Simulation summary

LuYV₂O₈ (I4̄m2)
functional: r²SCAN
energy spacing of the two uppermost valence bands: 0.06 eV

LaBiO2Br2 (P4mm)
functional: r2SCAN+rVV10
energy spacing of the two uppermost valence bands: 0.34 eV

FrY(BH₄)₄ (I4₁/a)
functional: r²SCAN
energy spacing of the two uppermost valence bands: 0.00 eV

MgAl₂TeS₆ (C2/c)
functional: r²SCAN
energy spacing of the two uppermost valence bands: 0.00 eV

Hg3O2(SO4) (P3121)
functional: r2SCAN+rVV10
energy spacing of the two uppermost valence bands: 0.06 eV

AgAuS₂ (P2₁/c)
functional: r²SCAN
energy spacing of the two uppermost valence bands: 0.37 eV

C₁₂H₁₂Br₂N₈ (C2/c)
functional: r2SCAN+rVV10
energy spacing of the two uppermost valence bands: 0.42 eV

KMgCl3 (Pm-3m)
functional: r²SCAN
energy spacing of the two uppermost valence bands: 0.00 eV

Cs₂SnSe₃ (C2/m)
functional: r2SCAN+rVV10
energy spacing of the two uppermost valence bands: 0.00 eV

FrBi₂Cl₇ (Cmmm)
functional: r2SCAN+rVV10
energy spacing of the two uppermost valence bands: 0.33 eV

TaBr2F2 (Immm)
functional: r2SCAN+rVV10
energy spacing of the two uppermost valence bands: 1.34 eV

SrY₂Te₄ (Cmcm)
functional: r2SCAN+rVV10
energy spacing of the two uppermost valence bands: 0.06 eV